DFT results

bare (111)-oriented palladium surface, surface Pd atom (bonded to 9 Pd, and to O of the adsorbate; 0.1 Å above the adsorbate-free surface's top heavy atom) beside intact adsorbed MoO2Cl2, 0.95 nm⁻² coverage by r²SCAN+rVV10 (remark: at best metastable, as a reacted form is lower) => d_min(Pd–Pd) 2.70 Å, upper end of the Pd–Pd bond-length range 2.90 Å, Pd–O(ads) bond length 2.24 Å
substitutional Sn on the Ta site in amorphous Ta39Al14N47, averaged over sites by PBEsol on r²SCAN geometries (remark: not checked against measurements; a learned potential made the glass; some hops don't start from their lowest state; sites were chosen for an easy hop of the host's atom) => binding energy to a neighboring Ta vacancy (positive = attractive) 0.19 eV, ΔE‡ for the hop into a neighboring Ta vacancy 0.53 eV, activation energy of the vacancy hop relative to that of Ta itself (difference in barriers minus vacancy binding) -1.17 eV
GaN(0001) with an Cl to top-Ga ratio of 3:4, one impact of a neutral 5 eV H atom, 0° incidence (along the normal), aimed 0.1 Å from the top Ga atom, passing an Cl 1.8 Å above the top at 1.78 Å and another Cl 1.8 Å above the top at 1.85 Å, slab temperature 0 K by r²SCAN molecular dynamics (remark: one trajectory, not a mean) => kinetic energy of the retained atoms at the end of the 88 fs run 0.08 eV, ΔE_pot at end of run (88 fs) 0.30 eV, energy lost to the surrounding solid (modeled as damping) by the end of the simulation at 88 fs 0.00 eV
O-Hf2 dangling bond near the amorphous-HfO2/monolayer-WS2 heterointerface, 1.2 Å into the amorphous HfO2 from interface 1, total charge 0, reaction: O-H + H′2 → O-H′ + HH′ by r²SCAN+rVV10 + transition-state theory with a kT/h prefactor (remark: one path at one site in one model; not checked against measurements) => lg(kf/s⁻¹), ZPE-corrected, at 125 °C -3.0, lg(kf/s⁻¹), ZPE-corrected, at 400 °C 3.8, zero-point-corrected log10 of the reverse reaction rate in s⁻¹ at 125 °C -3.0, zero-point-corrected log10 of the reverse reaction rate in s⁻¹ at 400 °C 3.8